Computed values

crystal & symmetry & method & remark & magnetic moment [μB/atom] \\
\hline
CeIrGeO & P4/nmm & r2SCAN meta-GGA & the magnetic order is undecided & 0.2 \\